## trigonal Mg3MnN3 in P3, #143, neutral Mg antisite on the Mn site (MgMn), 42-atom supercell
HSE06 hybrid DFT results
calculated widest gap near the Fermi level: 0.653 eV
calculated gap between filled and empty levels: 0.015 eV
net spin moment of the cell: 3 μB
largest spin moment on one atom: 2.346 μB

## monoclinic As4Ba3In2 in C2/m, #12, Pb-for-In substitution (PbIn), sublattice concentration 1/6
r2SCAN meta-GGA results
calculated widest gap near the Fermi level: 0.413 eV
calculated gap between filled and empty levels: 0.000 eV

## xenotime-type scandium orthoarsenate
HSE06 hybrid DFT results
calculated widest gap near the Fermi level: 5.846 eV
calculated gap between filled and empty levels: 5.846 eV

## tetragonal zirconium orthogermanate (ZrGeO4) in I41/a, #88, Bi-for-Zr substitution (BiZr), 25% Bi doping
GGA-PBEsol results
calculated widest gap near the Fermi level: 2.840 eV
calculated gap between filled and empty levels: 0.000 eV